First-principles data

crystal & space group & system & functional & remark & ideal strength normalized by the biaxial modulus \\
\hline
SiO2 & No. 152 & low-quartz structure, stretched by the same strain along both in-plane axes of (10-10), thickness free to change & DFT (r2SCAN) & not checked against measurements & 0.353 \\